Computed values

Within r²SCAN, In2GeS (I-42d) (temperature: 300) is found to have a lattice thermal conductivity along c at 300 K by the Boltzmann equation in r2SCAN of 7.78 W/(m K).

Mn2B2H (No. 141) was studied in r²SCAN, where its density equals 6.11 g/cm³, its energy above competing phases equals 225 meV/atom, its cohesive energy equals 4.38 eV/atom and its states at Fermi level equals 0.29 per eV per atom.